Computed values

* Tl₃Ce₅ in I4/mcm, no. 140, (101) slab, Ce-terminated, with Tl beneath: r²SCAN site-projected magnetic moment of the outermost Ce atoms 1.32 μB
* Ga₂MgBa₂P₄ in C2/m, no. 12, Ga antisite on the Mg site (Ga_Mg), in the growth that favours it most: r²SCAN with HSE06 band edges defect formation energy at the valence band maximum (q = +1) 0.18 eV, defect formation energy at the valence band maximum (q = 0) 1.09 eV, defect formation energy at the valence band maximum (q = -1) 2.46 eV
* In4GeSb2Te in I-42m, (001) surface, ending in half a plane of In over 2 Sb, from the bulk band edges: HSE06 valence band maximum below the vacuum level 4.6 eV
* tetragonal PbTeO₃, N incorporated on the O sublattice (N_O), site 4a at 0.06 0.88 0.95, in the growth that favours it most: r²SCAN with HSE06 band edges defect formation energy at the valence band maximum (q = +3) 0.12 eV, defect formation energy at the valence band maximum (q = +2) 0.81 eV, defect formation energy at the valence band maximum (q = 0) 3.78 eV, defect formation energy at the valence band maximum (q = -1) 5.12 eV
* zinc-blende SiGe in F4̄3m, no. 216, defect pair of Sn incorporated on the Ge sublattice and a vacant Si site (Sn_Ge–Va_Si), an ordered alloy: HSE06 (remark: shallow levels aren't counted) most positive stable charge state 1 e, lowest stable q -2 e
* monoclinic HfO₂ in P2₁/c, no. 14, defect pair of Ba incorporated on the Hf sublattice and F incorporated on the O sublattice (Ba_Hf–F_O): r²SCAN minimum computed energy of the pair at 3.57 Å relative to the pair at its shortest separation (total charge -1) 0.58 eV, minimum computed energy of the pair at 3.73 Å relative to the pair at its shortest separation (total charge -1) 0.75 eV, minimum computed energy of the pair at 3.92 Å relative to the pair at its shortest separation (total charge -1) 0.65 eV, minimum computed energy of the pair at 4.28 Å relative to the pair at its shortest separation (total charge -1) 0.69 eV, minimum computed energy of the pair at 4.52 Å relative to the pair at its shortest separation (total charge -1) 0.68 eV, minimum computed energy of the pair at 4.77 Å relative to the pair at its shortest separation (total charge -1) 0.56 eV
* Pd₃Ta₂Se₈ in Pbam, no. 55, Ta antisite on the Pd site (Ta_Pd), site 4g at 0.14 0.28 0, in the growth that favours it most: r²SCAN with HSE06 band edges (remark: further charges may be stable) ΔHf (EF = E_VBM + Eg/2) 0.64 eV
* Cu₂BaGeSe₄ in P3₁21, no. 152, interstitial H atom (Hᵢ), in the growth that favours it most: r²SCAN+rVV10 with HSE06 band edges (remark: further charges may be stable) defect formation energy at the valence band maximum (q = +1) 1.09 eV, defect formation energy at the valence band maximum (q = 0) 1.77 eV, defect formation energy at the valence band maximum (q = -1) 2.39 eV
* CuHgSeBr in Pmma, Se on Br's site, site 2e at 0.25 0 0.49: r²SCAN+rVV10 with HSE06 band edges (remark: further charges may be stable) number of unpaired electrons in the 0 charge state 1, number of unpaired electrons in the -1 charge state 0.00
* VAlO₄ in C2/m, no. 12, vanadium interstitial: DD-RSH-CAM (remark: further charges may be stable) (+/0) charge transition level above the VBM 4.17 eV, (+/0) charge transition level below the CBM 0.89 eV
* Ga₄CdP₄S in R3m, no. 160, vacant Cd site (Va_Cd): r²SCAN with HSE06 band edges (remark: further charges may be stable) number of unpaired electrons in the -1 charge state 1, number of unpaired electrons in the -2 charge state 0.00
* tetragonal SnTiO₃, (110) slab, terminated by a half layer of O, with TiSnO beneath, from the bulk band edges: HSE06 valence band maximum below the vacuum level 5.9 eV
* orthorhombic SnMgN₂, vacant N site (Va_N), site 4a at 0.09 0.13 0.38, in equilibrium with the phases into which the crystal would decompose: r²SCAN with HSE06 band edges ΔHf (EF = E_VBM + Eg/2) 0.75 eV
* wolframite-type TaInO₄, W incorporated on the Ta sublattice (W_Ta): DD-RSH-CAM (+/0) charge transition level above the VBM 4.41 eV, (+/0) charge transition level below the CBM 2.10 eV, (0/-) charge transition level above the VBM 5.06 eV, (0/-) charge transition level below the CBM 1.45 eV, (-/2-) charge transition level above the VBM 6.25 eV, (-/2-) charge transition level below the CBM 0.25 eV
* Mo₃S₄ in P1̄, no. 2, (010) slab, S-terminated, with 2 Mo and S beneath: r²SCAN E_vac − EF 5.0 eV
* Sr₆CaHfB₆O₁₈ in R3̄, no. 148, Li incorporated on the Ca sublattice (Li_Ca): r²SCAN with HSE06 band edges (remark: further charges may be stable) (+/-) charge transition level above the VBM 0.89 eV, (+/-) charge transition level below the CBM 5.58 eV
* orthorhombic TiCaO₃ in Pnma, no. 62, vacant Ti site (Va_Ti), in the growth that favours it most: r²SCAN with HSE06 band edges (remark: By its imaginary polar vibration the perfect crystal would distort at 0 K, and these numbers are for the undistorted form) ΔHf (EF = E_VBM + Eg/2) 3.60 eV
* ZrBaP in P4/nmm, no. 129: r²SCAN+rVV10 calculated band gap energy Eg of the free-standing monolayer 0.00 eV
* BiInPd₂Ti₂ in I4̄2d, no. 122, (101) slab, Pd-terminated, with TiBi, Pd and TiIn beneath, from the bulk band edges: r²SCAN valence band maximum below the vacuum level 4.3 eV
* MoLa₂N₄ in P2₁/c, no. 14, (001) slab, LaN-terminated, with N beneath, from the bulk band edges: r²SCAN CBM depth below vacuum 1.4 eV
* Zn₂MgSe₃ in Cc, no. 9, vacant Se site (Va_Se), site 4a at 0.39 0.08 0.13: HSE06 (2+/0) charge transition level above the VBM 1.65 eV, (2+/0) charge transition level below the CBM 1.13 eV
* NiMnSe₂O₈ in P3̄m1, no. 164, (101̄2) slab, O-terminated, with 2 O beneath, from the bulk band edges: HSE06 valence band maximum below the vacuum level 8.9 eV
* AlScCO in P6₃mc, no. 186, vacant C site (Va_C): r²SCAN with HSE06 band edges (remark: further charges may be stable) no-phonon line energy for hole trapping by the defect in charge state +1 1.60 eV, E_rel (h⁺ capture at q = +1) 0.39 eV, average phonon energy for hole capture in charge state +1 70 meV, lower bound on the Huang–Rhys factor S for hole capture in charge state +1 5.6, classical barrier for nonradiative hole capture in charge state +1 0.93 eV, emission peak energy for radiative hole capture in charge state +1 1.21 eV
* BaAs₃ in C2/m, no. 12, dilute limit of Sc doping: r²SCAN+rVV10 (remark: it replaces Ba) ΔH_sol at saturation 2.10 eV, volume change -16.0 Å³ per solute atom